With PET-OMat-S (machine-learned potential), we obtain for a (100)-oriented surface of tetragonal CaGa3Al [I4mm] (10.8 Å thick) an E_surf of 0.61 J/m^2.
Calculations on a (110)-oriented surface of tetragonal LaCu2SnSb [P4/nmm] (6.6 Å thick) with MACE-MPA-0 (machine-learned potential) (remark: doubtful: the cells may differ in a second way, such as a distortion that only some of them made, so their differences needn't come from the stated change) yield an E_surf of 0.78 J/m^2.
Calculations on a (111)-oriented surface of L12 Pu3Ga (5.1 Å thick) with DFT-LDA (remark: not the ground state) yield an E_surf of 1.42 J/m^2.
With DFT (PBEsol), we obtain for a (001)-oriented surface of orthorhombic HfCoGe [Pnma] (7.1 Å thick) an E_surf of 2.66 J/m^2.
Calculations on a (110)-oriented surface of tetragonal ordered Mg0.8Zn0.2Ag [P4/mmm] (9.2 Å thick) with r2SCAN meta-GGA yield an E_surf of 0.93 J/m^2.
Calculations on a (10-10)-oriented surface of trigonal In3SbTe2 (IST) [P-3m1] (11.2 Å thick) with DFT (PBEsol) yield an E_surf of 0.50 J/m^2.
With r2SCAN+SOC, we obtain for a (010)-oriented surface of triclinic ordered MgPbSe1.5Te0.5 [P1] (10.4 Å thick) (remark: doubtful: it includes the strain energy of another functional's geometry) an E_surf of 0.41 J/m^2.
Calculations on a (110)-oriented surface of tetragonal MgGa2 [I4/mmm] (6.4 Å thick) with r2SCAN+SOC yield an E_surf of 0.56 J/m^2.
Calculations on a (100)-oriented surface of tetragonal Zn2SiO4 (zinc silicate) [I-42m] (7.1 Å thick) with rigid-ion Morse (force field) yield an E_surf of 1.24 J/m^2.
With DFT (PBEsol), we obtain for the (110) surface of CsPSSe2 [Immm] (22.7 Å film) an E_surf of 0.08 J/m^2.
With r2SCAN meta-GGA, we obtain for a (101)-oriented surface of tetragonal BaMg2Bi2 [I4/mmm] (17.6 Å thick) an E_surf of 0.51 J/m^2.
With DFT (PBEsol), we obtain for a (101)-oriented surface of tetragonal Y4ScS4 [I4/m] (9.1 Å thick) an E_surf of 1.22 J/m^2.
Calculations on a (001)-oriented surface of orthorhombic La2PtPd2 [Immm] (4.0 Å thick) with MACE-MPA-0 (machine-learned potential) yield an E_surf of 1.34 J/m^2.
With r2SCAN meta-GGA, we obtain for a (110)-oriented surface of cubic TaMn2Si [Fm-3m] (4.1 Å thick) (remark: doubtful: it includes the strain energy of another functional's geometry) an E_surf of 2.10 J/m^2.
With DFT (PBEsol), we obtain for the (11-20) surface of TlNiGaF6 [P312] (7.8 Å film) an E_surf of 0.46 J/m^2.
With DFT-LDA, we obtain for the (001) surface of CoNi4 [I4/m] (5.2 Å film) (remark: doubtful: it includes the strain energy of another functional's geometry) an E_surf of 3.24 J/m^2.
Calculations on a (10-10)-oriented surface of hexagonal Ca3Pd2Ga3Ge [P-62m] (18.8 Å thick) with DFT (PBEsol) yield an E_surf of 1.03 J/m^2.
Calculations on the (100) surface of Ti5IrGa2 [I4/mmm] (6.8 Å film) with DFT (PBEsol) yield an E_surf of 2.06 J/m^2.
With DFT-LDA, we obtain for a (100)-oriented surface of triclinic SnHgS2 [P-1] (11.2 Å thick) (remark: doubtful: it includes the strain energy of another functional's geometry) an E_surf of 0.37 J/m^2.
Calculations on the (100) surface of Fe6PtNi2 [C2/m] (10.5 Å film) with PET-OMat-S (machine-learned potential) yield an E_surf of 2.68 J/m^2.
With MACE-MPA-0 (machine-learned potential), we obtain for a (100)-oriented surface of tetragonal YAgSe2 [P-421m] (6.6 Å thick) an E_surf of 0.42 J/m^2.
Calculations on a (11-20)-oriented surface of rhombohedral BaMgAuAg [R3m] (9.5 Å thick) with HSE06 hybrid DFT (remark: doubtful: it includes the strain energy of another functional's geometry) yield an E_surf of 0.62 J/m^2.
Calculations on a (110)-oriented surface of tetragonal Co2Ni [I4/mmm] (6.9 Å thick) with r2SCAN meta-GGA (remark: doubtful: it includes the strain energy of another functional's geometry) yield an E_surf of 2.47 J/m^2.
Calculations on a (11-20)-oriented surface of rhombohedral Mn3Fe2Co2 [R-3m] (4.8 Å thick) with MEAM (force field) yield an E_surf of 1.85 J/m^2.